* Mo3WReS9Te in No. 8: r2SCAN meta-GGA (remark: doubtful: it includes the strain energy of another functional's geometry) energy of mixing from Mo4ReS9Te and W4ReS9Te in the Cm structure -4.100 meV/atom